Simulation summary

compound, space group, system, method, remark, average electron effective mass [m_e]
Ga2MnO4, C2/m, -, r2SCAN+rVV10, not the ground state, 0.29
Hg2CdSeTe2, Imm2, -, HISS+SOC, doubtful: the gap is so narrow that the bands may be inverted, 0.03
SnPbK2As2, P3m1, -, BLYP, -, 0.80
HgB2C8N8, P-3m1, -, mTASK, -, 1.40
ScSbO3, R3m, -, r²SCAN, -, 0.61
ZnCdMg2Se4, I-42m, -, WC, -, 0.13
InSbSe, Pm, -, GAM, -, 0.36
LiO2Cl, P4_2/ncm, "2D form, 1 layer", PBEsol+D3(BJ), -, 1.42
LiCsSeO4, F-43m, -, GGA-PBEsol, -, 0.68
LuInTeSe, Cm, -, GGA-PBEsol, -, 0.45
AlInSe3, Cc, -, r²SCAN, -, 0.21
Ba4O3, P-43m, -, r²SCAN, -, 0.31
Al4Ga3LaO12, Cm, -, r²SCAN, -, 0.40
Ga3In3Se4Te2, Cm, "2D form, 1 layer", rev-vdW-DF2, -, 0.16
CaCs2I2Cl2, I4/mmm, -, WC, doubtful, 0.58
Sn2CdPbSeS3, Cm, -, DFT-LDA, -, 0.22
In3GaAl8As12, Cm, -, HSE, doubtful, 0.11
SnMgNa2Se4, I-4, -, DFT-LDA, -, 0.22
Al2SrS2Se2, Cccm, -, mBJ, doubtful, 0.63
Ag3CuSi2S2Se4, P1, -, r²SCAN, -, 0.18
SiGeC2, Pmn2_1, -, WC, -, 0.37
AlSc3As4S16, I-4, -, r²SCAN, -, 0.82
GaAl3P2As2, Amm2, -, HSE, -, 0.31
RbCl3, P-1, -, DFT-LDA, doubtful, 0.62
MoWSnS6, Cm, "2D form, 2 layers", rVV10, -, 0.79
CsLiCdSe2, I-4m2, -, HSE, -, 0.22
YScCu2O4, P-3m1, -, optPBE-vdW, -, 1.01
SnGe4S2Te3, R3m, -, r²SCAN, -, 0.25
KLi2LuSb2, P-3m1, -, r²SCAN, doubtful, 0.57
Cs2KLi3Se3O12, Imm2, -, r2SCAN+D3(BJ)-ATM, -, 0.63
rhombohedral UCaO4, -, -, DFT-LDA, doubtful, 4.37
Al3AsSb2, P6_3mc, -, DFT-LDA, -, 0.11